{"compound": "MnCrNb2", "space_group": "P4/mmm", "method": "r2SCAN meta-GGA", "ΔHf [eV per atom]": 0.09}
{"compound": "IrEuBa2O6", "space_group": "C2/m", "method": "r2SCAN meta-GGA", "ΔHf [eV per atom]": -2.45}
{"compound": "Hf5Sc", "space_group": "Cm", "method": "r2SCAN meta-GGA", "ΔHf [eV per atom]": 0.00}
{"compound": "Ga2Sr8P", "space_group": "C2/m", "method": "r2SCAN meta-GGA", "ΔHf [eV per atom]": -0.42}
{"compound": "NiFeZrHf", "space_group": "F-43m", "method": "r2SCAN meta-GGA", "ΔHf [eV per atom]": -0.21}
{"compound": "NiCaO3", "space_group": "R-3c", "method": "r2SCAN+U", "ΔHf [eV per atom]": -1.74}
{"compound": "PaTbSe4", "space_group": "C2/m", "method": "r2SCAN+rVV10", "ΔHf [eV per atom]": -1.76}
{"compound": "AlAg3F8", "space_group": "P1", "method": "r2SCAN meta-GGA", "ΔHf [eV per atom]": -2.08}
{"compound": "La2TiS5", "space_group": "Pnma", "method": "r2SCAN meta-GGA", "ΔHf [eV per atom]": -2.12}
{"compound": "AlRu5Sc2Si2", "space_group": "P4/mbm", "method": "r2SCAN meta-GGA", "ΔHf [eV per atom]": -0.75}
{"compound": "HfPd5Ge", "space_group": "P4/mmm", "method": "r2SCAN meta-GGA", "ΔHf [eV per atom]": -0.74}
{"compound": "LiZrP", "space_group": "I4/mmm", "method": "r2SCAN meta-GGA", "ΔHf [eV per atom]": -1.12}